Calculated properties

Interstitial F next to interstitial H in wurtzite GaN [P63mc] (charge +1, spin 1/2, about C1 symmetry, nucleus: Ga with 4 N at 1.92 to 1.95 Å, 4.38 Å from the atom with the most spin) was studied in PBEsol on HSE06 geometries (remark: a lower, rearranged state exists), where its ⁶⁹Ga quadrupole coupling constant equals 4.81 MHz and its atomic spin population (Voronoi partitioning) equals 0.004 electrons.